DFT results

r2SCAN+rVV10 with HSE06 band edges run on Pm-3m CsPbCl3(100) on Amm2 BaTiO3(100) finished: VBO (CsPbCl₃ − BaTiO₃) = 2.73 eV, CBO (CsPbCl₃ − BaTiO₃) = 0.767 eV
r2SCAN+rVV10 with HSE06 band edges run on I41/a SrWO4(001) on I41/amd TiO2(112) finished: VBO (SrWO₄ − TiO₂) = -0.826 eV, CBO (SrWO₄ − TiO₂) = 1.53 eV
r2SCAN+rVV10 with HSE06 band edges run on cubic SrS(100) on top of B1 MgO(100), lattice match 2 finished: VBO (SrS − MgO) = 1.28 eV, CBO (SrS − MgO) = -2.00 eV
r2SCAN+rVV10 with HSE06 band edges run on Fm-3m Li2O(111) on P3221 SiO2(10-10) finished: VBO (Li₂O − SiO₂) = 1.85 eV, CBO (Li₂O − SiO₂) = 0.653 eV
r2SCAN+rVV10 with HSE06 band edges run on HfO₂(010) [Pbca] on top of monoclinic La₂Si₂O₇(011) finished: VBO (HfO₂ − La₂Si₂O₇) = -1.99 eV, CBO (HfO₂ − La₂Si₂O₇) = -2.93 eV
r2SCAN+rVV10 with HSE06 band edges run on cubic GeTe(100) on top of cubic AlAs(110) finished: VBO (GeTe − AlAs) = 0.545 eV, CBO (GeTe − AlAs) = -1.15 eV
r2SCAN+rVV10 with HSE06 band edges run on cubic NaCl(100) on top of tetragonal TmOI(001) (remark: 4f levels left out) finished: VBO (NaCl − TmOI) = -0.953 eV, CBO (NaCl − TmOI) = 1.72 eV
r2SCAN+rVV10 with HSE06 band edges run on cubic KMgF₃(100) on top of tetragonal AlInP₂(001) [zincblende (100)] finished: VBO (KMgF₃ − AlInP₂) = -4.14 eV, CBO (KMgF₃ − AlInP₂) = 3.47 eV
r2SCAN+rVV10 with HSE06 band edges run on cubic NaCl(100) on top of orthorhombic FeP₂(101) finished: VBO (NaCl − FeP₂) = -2.52 eV, CBO (NaCl − FeP₂) = 2.55 eV
r2SCAN+rVV10 with HSE06 band edges run on cubic SrCl₂(111) on top of hexagonal LaSeF(0001) finished: VBO (SrCl₂ − LaSeF) = -3.13 eV, CBO (SrCl₂ − LaSeF) = 1.07 eV
r2SCAN+rVV10 with HSE06 band edges run on Fdd2 Ag2O3(010) on C2221 Y3TaO7(010) finished: VBO (Ag₂O₃ − Y₃TaO₇) = -0.421 eV, CBO (Ag₂O₃ − Y₃TaO₇) = -3.79 eV
r2SCAN+rVV10 with HSE06 band edges run on hexagonal WS₂(0001) on top of cubic HfO₂(111) finished: VBO (WS₂ − HfO₂) = 2.52 eV, CBO (WS₂ − HfO₂) = -1.41 eV
r2SCAN+rVV10 with HSE06 band edges run on cubic SrF₂(110) on top of tetragonal BaMoO₄(001) finished: VBO (SrF₂ − BaMoO₄) = -1.64 eV, CBO (SrF₂ − BaMoO₄) = 1.91 eV
r2SCAN+rVV10 with HSE06 band edges run on cubic SrO(100) on top of tetragonal CsAgO(110), lattice match 2 finished: VBO (SrO − CsAgO) = -0.0584 eV, CBO (SrO − CsAgO) = 1.98 eV
r2SCAN+rVV10 with HSE06 band edges run on cubic InP(100) on top of kesterite-type Cu₂ZnGeTe₄(100), lattice match 2 finished: VBO (InP − Cu₂ZnGeTe₄) = -0.948 eV, CBO (InP − Cu₂ZnGeTe₄) = 0.0441 eV
r2SCAN+rVV10 with HSE06 band edges run on rhombohedral SrCN₂(01-12) on top of orthorhombic FeP₂(010) finished: VBO (SrCN₂ − FeP₂) = -0.806 eV, CBO (SrCN₂ − FeP₂) = 1.99 eV